transition-state theory on HSE06-D3(BJ)//r2SCAN+rVV10 run on amorphous SiO2 with 4.1 OH/nm², dicobalt hexacarbonyl tert-butylacetylene adsorbed, 1.45 nm² slab cell, gas phase at 10 Pa (remark: not checked against measurements; one patch of a glass that a learned potential made; the slab has a lower form) finished: log10 of the equilibrium fractional coverage by the intact molecule at 250 °C, ignoring reactions = -5.3
transition-state theory on r2SCAN+rVV10 run on bare W(110), acetylacetone (enol) adsorbed, 1.13 nm² cell, gas at 10 Pa finished: log10 of the equilibrium fractional coverage by the intact molecule at 250 °C, ignoring reactions = 0.0
transition-state theory on rev-vdW-DF2//r2SCAN+rVV10 run on a-Si3N4 with 4.3 NH2/nm² and 4.3 NH/nm², bis(ethylcyclopentadienyl)ruthenium adsorbed on a full inhibitor layer of acetylacetone (enol) (bound by Hacac + NH2* → C5H7O2* + NH3; 3.4 per nm²), 1.16 nm² slab cell, gas phase at 10 Pa (remark: not checked against measurements; one patch of a glass that a learned potential made; the slab has a lower form; with estimated vibrations) finished: log10 of the equilibrium fractional coverage by the intact molecule at 250 °C, ignoring reactions = -8.7